crystal & space group & system & functional & result \\
\hline
Ge$_{7}$Pb$_{4}$Sn & P3m1 & - & rev-vdW-DF2 & DOS near E$_{F}$ (about ±0.4 eV) 0.258 states/eV per atom \\
HfZr2N3 & P2/m & - & DFT-LDA & DOS near E$_{F}$ (about ±0.4 eV) 0.321 states/eV per atom \\
CPbSiSn & P3m1 & - & rev-vdW-DF2 & DOS near E$_{F}$ (about ±0.4 eV) 0.353 states/eV per atom \\
Mo3CrN4 & P-3m1 & - & GGA-PBE & DOS near E$_{F}$ (about ±0.4 eV) 0.576 states/eV per atom \\
intermetallic TaIrV & Pnma & - & GGA-PBEsol & DOS near E$_{F}$ (about ±0.4 eV) 0.855 states/eV per atom; G$_{VRH}$ 78.44 GPa; VRH-averaged elastic modulus E 213.0 GPa \\
hafnium titanium tungsten oxide Hf$_{2}$TiWO$_{8}$ & Pmmm & - & GGA-PBEsol & DOS near E$_{F}$ (about ±0.4 eV) 0.363 states/eV per atom; spin polarization around the Fermi energy 21.57 %; maximum site-projected spin moment 0.564 Bohr magnetons \\
GeNi$_{8}$Si$_{7}$ & Cm & -1.6% equibiaxial strain in (001) & r²SCAN & DOS near E$_{F}$ (about ±0.4 eV) 0.261 states/eV per atom; average in-plane stress (σ$_{xx}$ + σ$_{yy}$)/2 (tensile > 0) -4.674 GPa \\
manganese iridium tin silicide Mn$_{2}$Ir$_{2}$SnSi & Pmn2$_{1}$ & +2% equibiaxial strain in (001) & GGA-PBE & DOS near E$_{F}$ (about ±0.4 eV) 0.500 states/eV per atom; spin polarization around the Fermi energy -13.56 %; maximum site-projected spin moment 3.639 Bohr magnetons; elastic strain energy 3.891 meV/atom; average in-plane stress (σ$_{xx}$ + σ$_{yy}$)/2 (tensile > 0) 1.941 GPa \\